Simulation summary

- hexagonal lanthanum(III) oxide (0001), 12.4 Å film: DFT (PBE) IP 5.55 eV
- GaAlPSb (112̄0) (space group R3m), 8.2 Å film: PBE0@PBE IP 5.65 eV